PET-OMat-S (machine-learned potential) run on MoCrC2Se2 [P2/m] finished: volume = 14.8 Å³/atom